Computed values

According to PW91, CoNiGeSi (Pmm2) has an electronic density of states near the Fermi level (within about 0.4 eV) of 0.478 states/eV per atom. According to LDA, a sheet of ScGaS3 (two layers, parallel, S over S) (remark: doubtful: the k-mesh, or the interpolation on it, may be too coarse) has an electron work function of 4.18 eV. According to PBE+D3(BJ), an ultrathin sheet of MoSeTe (two monolayers in the same orientation, selenium above tellurium) has a calculated Eg of 0.78 eV. According to PET-MAD-S 1.6+D3(BJ) (machine-learned potential), an ultrathin sheet of SbBiSeTe2 has an E_f of -0.22 eV atom⁻¹. At the PBE level, Ta2CuAgS4 (P3m1) (1 + 1 superlattice) shows a V/N of 17.4 Å³ per atom. At the PBE level, AuPt (P4/mmm) (periodic 3/3 multilayer) shows an electronic density of states near the Fermi level (within about 0.4 eV) of 0.852 states/eV per atom, a polarization-averaged intraband plasma energy of 5.617 eV, a basal-plane Drude plasma energy ħω_p of 6.064 eV, a Drude ħω_p (c-axis component) of 4.595 eV, an orientation-averaged ρλ product of 8.194 10⁻¹⁶ Ω m² and a ρ0λ within the basal plane of 7.064 10⁻¹⁶ Ω m². According to PBE, Hg4Se2TeS (P3m1) (periodic 2/2 multilayer) has a calculated Eg of 0.00 eV. At the r2SCAN level, an ultrathin sheet of WO2 (2L, θ = 180°, O-over-hollow registry) shows a VBM depth below vacuum of 6.45 eV. At the PBEsol level, ordered Sn0.25Ge0.75Se (Cm) shows a mean bond length at the Se site for 6-fold coordination of 2.849 angstrom. At the rVV10 level, an ultrathin sheet of Bi2Te2S shows a VBM depth below vacuum of 5.50 eV. According to LAK, Mo2TeSSe2 (R3m) (periodic 2/2 multilayer) (remark: doubtful: it includes the strain energy of another functional's geometry) has an E_f of -0.54 eV atom⁻¹. According to PET-OMat-S (machine-learned potential), ZnCdSeTe (R3m) has an E_f of -0.56 eV atom⁻¹.